Compound & Symmetry & Theory & Result \\
\hline
MnTe$_2$ & R-3m & r²SCAN+rVV10 & volume magnetization μ$_{0M}$ 0.45 T; spin polarization ratio at the Fermi level 68 % \\
AlMn$_2$V$_3$ & P4mm & DFT-r2SCAN & volume magnetization μ$_{0M}$ 0.38 T; spin polarization ratio at the Fermi level 10 % \\
K2NaNpCl6 & P21/c & r²SCAN+rVV10 & volume magnetization μ$_{0M}$ 0.16 T \\
CuMgZr & P-62m & DFT-r2SCAN & volume magnetization μ$_{0M}$ 0.12 T; spin polarization ratio at the Fermi level -18 % \\
Ag2CuP4O12 & C2/c & r²SCAN+U & volume magnetization μ$_{0M}$ 0.048 T \\
CuNi$_4$Pd$_5$ & P4/mmm & DFT-r2SCAN & volume magnetization μ$_{0M}$ 0.45 T; spin polarization ratio at the Fermi level -74 % \\
GaNi$_{14}$V & P4/mmm & DFT-r2SCAN & volume magnetization μ$_{0M}$ 0.44 T; spin polarization ratio at the Fermi level -74 % \\
Co$_6$ZnZr$_5$ & Immm & DFT-r2SCAN & volume magnetization μ$_{0M}$ 0.27 T; spin polarization ratio at the Fermi level 63 % \\
HKMn$_2$O$_9$P$_2$ & P2$_1$/m & r²SCAN+U & volume magnetization μ$_{0M}$ 0.51 T \\
Al$_3$Mg$_2$MnS$_8$ & R-3m & DFT-r2SCAN & volume magnetization μ$_{0M}$ 0.18 T; spin polarization ratio at the Fermi level 100 % \\
FeGa$_2$Nb$_6$ & P-62m & DFT-r2SCAN & volume magnetization μ$_{0M}$ 0.031 T; spin polarization ratio at the Fermi level 7 % \\
Cl$_4$HgU & C2/c & r²SCAN+rVV10 & volume magnetization μ$_{0M}$ 0.12 T \\
CoFe$_2$Pd$_9$ & P4/mmm & DFT-r2SCAN & volume magnetization μ$_{0M}$ 0.81 T; spin polarization ratio at the Fermi level -58 % \\
Bi$_2$FeZr$_5$ & Pbam & DFT-r2SCAN & volume magnetization μ$_{0M}$ 0.016 T; spin polarization ratio at the Fermi level -14 % \\
Cr6MnFe & P4/mmm & DFT-r2SCAN & volume magnetization μ$_{0M}$ 0.12 T; spin polarization ratio at the Fermi level -29 % \\
Sr2LuCrO6 & C2/m & r²SCAN+U & volume magnetization μ$_{0M}$ 0.092 T \\